{"compound": "monoclinic HfO2", "space_group": "P21/c", "system": "Ta on Hf's site next to interstitial H, net spin 1 μB at charge +1 and 0 μB at charge 0, in a metastable form at charge +1", "method": "DFT-r2SCAN", "remark": "one charge is never the lowest (negative U); this method missed its lab check", "(0/+1) level relative to the valence band maximum [eV]": 2.03, "(0/+1) level's depth below the conduction band minimum [eV]": 2.55}
{"compound": "4H-carborundum", "system": "chlorine-magnesium pair (Cl_C–Mg_Si), in its lowest form at each charge", "method": "DFT-HSE06", "remark": "not checked against measurements", "(-1/0) level relative to the valence band maximum [eV]": 2.79, "pressure coefficient of ε(0/-1) − EV [meV/GPa]": 7, "pressure dependence of the (0/-1) level depth below EC, d(EC − ET)/dP [meV/GPa]": -4}
{"compound": "α-Al2O3", "space_group": "R-3c", "system": "Na on Al's site, net spin 3 μB at charge +1 and 2 μB at charge 0", "method": "DFT-HSE06", "remark": "the spin is unsure", "(0/+1) level relative to the valence band maximum [eV]": 0.82, "(0/+1) level's depth below the conduction band minimum [eV]": 7.30}